Simulation summary

| compound | space group | case | expt. | theory | result |
|---|---|---|---|---|---|
| rock-salt NbC | Fm-3m | at 2 GPa | NbC (Fm-3m) at ambient pressure: Debye temperature = 761 K (calorimetric, per gram-atom of alloy, low-temperature heat capacity) | PET-OMAD-S (machine-learned potential) | vL (polycrystal) 7.572 km s⁻¹; polycrystalline shear wave velocity 4.152 km s⁻¹; θD from elastic constants 620.6 K |
| 3C-carborundum | F-43m, No. 216 | (110) plane strained biaxially by +1.5% | unstrained SiC (zincblende, F-43m): electron mass = 0.31 m_e | DFT-PBE | electron band mass 0.30 m_e |